LDA run on BaLiN [Pnma, orthorhombic] finished: cell volume per atom = 17.6 Å³ per atom